Computed values

Q: What does r2SCAN+rVV10 give for an atomic S adsorbate on a bare monoclinic HfO2(-111) slab (coverage 0.76 per nm²) (remark: not checked against measurements)?
A: The adsorption energy E_ads (negative = exothermic) is -2.68 eV.

Q: What does r2SCAN+rVV10 give for the reaction O-Si(OEt)3* + NH2 → O-Si(OEt)2(OCHMe)* + NH3 (hydrogen abstraction by a radical; following O-H* + Si(OEt)4 → O-Si(OEt)3* + EtOH; the grafted Si is bonded to one O of the surface) on OH-terminated α-cristobalite SiO2(101) with 4.9 OH nm⁻² as single silanols (1.63 nm² cell) (remark: not checked against measurements; depends by tenths of an eV on whether the radical is hydrogen-bonded; depends on whether the radical takes a hydrogen bond)?
A: The E_act (adsorbed reactants → TS) is 0.17 eV, the transition state energy ETS referenced to the non-interacting reactants is 0.02 eV, the activation barrier for the reverse reaction, starting from the adsorbed products is 0.78 eV and the overall ΔE‡ including the desorption step (greatest rise from any state to any that follows it) is 0.27 eV.